Within r2SCAN+rVV10, the W(110)/wz-AlN(0001)/W(110) heterostructure under short-circuit conditions (8 cation planes thick, bcc W strained to fit the film, abrupt single-domain model, polarized from bottom to top, with one N vacancy in the layer of cation plane 3 from the bottom, one per 42 Å², neutral cell) (remark: not checked against measurements) is found to have a distance of the closest nitrogen atom from the vacancy site in the optimised geometry of 3.00 Å and a distance of the closest aluminum atom from the vacancy site in the optimised geometry of 1.89 Å.